Simulation summary

Q: What does r2SCAN molecular dynamics give for the Ga PKA in cubic gallium antimonide in F$\bar{4}$3m, no. 216 (single 14.3 eV recoil event, 4 Sb nearest neighbours, 144-atom supercell at 0 K, initial velocity ~3° from [100] and 53° from the vector to one of those neighbours, aimed to miss the Sb atom 4.7 Å ahead by 2.0 Å)?
A: The residual Ga vacancy count is 1, the residual Sb vacancy count is 0.00, the number of displaced atoms remaining (interstitial, off-site or antisite) is 1, the number of same-species replacements is 1 and the distance between the initial and final positions of the primary knock-on atom (PKA) is 6.0 angstrom.